Calculations on a free-standing 0.17 nm thick (010) film of PdSi (Pnma) (1 atomic layer, 300 K, current along [100]) with RPBE on rescaled r2SCAN geometries (remark: not checked against measurements; as cut, the layer is separate chains rather than a bonded sheet; partly reconstructed from the ideal cut) yield a ballistic conductance per unit width of 1.84 G₀/nm, a ballistic conductance per unit cross-sectional area of 0.817 ×10¹⁵ S/m², a ballistic conductance per unit area normalised by its bulk value of 1.41 and a relative conductivity σ/σ_bulk (constant-τ approximation, same τ for both) of 0.547.

With PBEsol on rescaled r2SCAN geometries, we obtain for an isolated 1.13 nm thick (11-20) slab of molybdenum phosphide (MoP) (P-6m2) (7-atomic-layer slab, ordered F adsorption on the top side at a coverage of 5.6 × 10¹⁴ atoms/cm², conduction along [1-100] at 300 K) (remark: not checked against measurements; functionals differ widely on its moments) a ballistic conductance per unit width for a Fermi level shift of -0.2 eV of 3.97 G₀/nm, a ballistic conductance per unit width for a Fermi level shift of -0.1 eV of 2.74 G₀/nm, a ballistic conductance per unit width for a Fermi level shift of +0.1 eV of 3.69 G₀/nm and a ballistic conductance per unit width for a Fermi level shift of +0.2 eV of 3.27 G₀/nm.